Calculations on Ir substituting for one Si atom at a depth of 0.6 Å in Co/Si-terminated CoSi(100) with rev-vdW-DF2 (remark: this method missed its lab check on pure metals; the clean slab may be magnetic) yield a substitutional formation energy E_form (Ir supplied by solid iridium, Si removed to solid silicon) of 1.88 eV.
With ωB97X-D3(BJ), we obtain for the gas-phase protolysis MnCp2 + HCl → MnCpCl + CpH a Mn-Cl distance (new bond, first product) of 2.21 Å, a Mayer bond order (MBO) of the newly formed Mn–Cl bond in the first product of 0.99, a net atomic charge of Mn in the first product by Hirshfeld partitioning of 0.42 e, a length of the new hydrogen–carbon bond in the second reaction product of 1.11 Å and a Mayer bond order of the second product's new hydrogen–carbon bond of 0.92.
Calculations on a CuInP2S6-type monolayer of AgLaP2S6 (uniform polarization reversal at fixed lattice) with r2SCAN (remark: not checked against measurements) yield a polarisation switching barrier of 105.02 meV per 10-atom cell.
Calculations on an O atom (bonded to 1 In and 3 Zn; 3.12 Å from the defect) at an O vacancy holding two H (charge +2; as one H on metal and a hydroxyl; the missing O was bonded to 2 In and 2 Zn; nearest metals Zn at 1.9 Å, In at 2.2 Å, In at 2.5 Å, Zn at 2.6 Å and Ga at 3.3 Å) in non-crystalline In–Ga–Zn oxide with [In]:[Ga]:[Zn] = 1:1:2 with r2SCAN (remark: not checked against measurements; a learned potential made the glass; without the cell's charged background, about 0.2 eV higher per unit of positive charge; with the core hole its sign may differ) yield an initial-state contribution to the O 1s binding energy shift from the average over O atoms in the defect-free film of 0.16 eV and an initial-state O 1s core-level shift (CLS) from the same atom's binding energy in the pristine structure of 0.30 eV.
Calculations on a shorted capacitor of polar (Pca21) Hf0.5Zr0.5O2 (001) between Ti-ended TiN(111) electrodes (8 cation planes thick, ordered alloy, rock-salt TiN strained to fit the film, abrupt single-domain model, polarization counted from cubic fluorite, polarized from bottom to top, with one added O atom between cation planes 5 and 6 from the bottom, one per 79 Å², neutral cell) with LDA on r2SCAN+rVV10 geometries (remark: not checked against measurements; the added atom left the layer that it was put in; the film became distorted at an interface) yield an uncorrected E_form of the added O (reference O2, 0 K) of -4.74 eV.
With r2SCAN+rVV10, we obtain for initially clean Ta(110) after adsorption of 6.5 Cl atoms per nm² (0.92 nm^2 surface supercell) (remark: from a provisional projection) an initial mean ICOHP of intact Ta–Ta backbonds, surface Ta later bonded to 2 added Cl of -2.38 eV and a mean ICOHP of the intact Ta–Ta back bonds after modification, for surface Ta bonded to 2 added Cl of -2.15 eV.
With HSE06, we obtain for the (C_Si–In_Si) defect complex in Si (charge 0, spin 1/2, about Cs symmetry, nucleus: Si with 4 Si at 2.36 Å, 3.78 Å from the atom with the most spin, mean of 2 alike, the lower in isotropic coupling's size of 2 such) (remark: the cell is far too small for this state) a net spin within the atom's Voronoi cell of 0.014 electrons and a p-orbital spin population in the atom's PAW sphere of 0.007 electrons.
Calculations on interstitial H near the interface of monoclinic ZrO2(001) on amorphous SiO2 (6.8 Å into the amorphous SiO2 from interface 2, bonded to 1 O at charge +1, bonded to 1 Si at charge -1) with TASK (remark: one site in one model; a metastable level in HSE06; its depth differs with its charge; the same calculation in HSE06 missed its lab check) yield a (+1/0) charge transition level above the VBM of monoclinic ZrO2 of 4.39 eV.
With LAK + Landauer transport, we obtain for H at the Σ = 19 (331)[1-10] symmetric tilt boundary in face-centered cubic Cu (interstitial solute, 3.59×10¹⁴ atoms/cm²) (remark: the same calculation in r2SCAN missed its lab check on pure metals' clean boundaries; may not be converged) an increase in resistance-area product over the clean boundary of 0.098 fΩ m², an area-specific resistance of 0.362 fΩ m², an electron reflection coefficient R (mean) of 29.5 % and a Landauer conductance per unit area of 0.8149 ×10¹⁵ S/m².
Calculations on RuI(H2O)5⁺ (aq) (octahedral coordination, spin singlet) with B3LYP-D4/C-PCM with 12 explicit outer waters yield a Ru–I bond length (avg.) of 2.783 Å, an average Ru–Ow bond distance of 2.156 Å, a number of hydrogen bonds accepted from the solute by outer-shell water molecules of 9 and a number of H-bonds accepted by the solute from the outer waters of 4.
Calculations on the saddle-point configuration for an inward O hop at the Ru(10-10) surface (10.1 O/nm² (7/cell), weakest-bound adatom, surface ↔ subsurface (≤ 2.15 Å deep), most stable site of each, rest on the surface) with rev-vdW-DF2 (remark: the saddle leads to a state with another adatom moved) yield a maximum host displacement Δr_max due to all O atoms in the cell of 1.14 Å and an elastic energy stored in the cell's host lattice by all its oxygen atoms of 3.61 eV.
With DD-PBE0 on HSE06 geometries, we obtain for Ge on Si's site next to interstitial Cu in α-quartz SiO2 [P3221] (charge +2, spin 1/2, about C1 symmetry, nucleus: O with 2 Si at 1.63 to 1.66 Å, 2.46 Å from the atom with the most spin) an isotropic ¹⁷O hyperfine constant A_iso of -9.26 MHz, an anisotropic part b of the ¹⁷O hyperfine interaction (A∥ = a_iso + 2b) of -2.17 MHz, a ¹⁷O nuclear quadrupole coupling e²Qq/h of -4.92 MHz and a net spin within the atom's Voronoi cell of 0.008 electrons.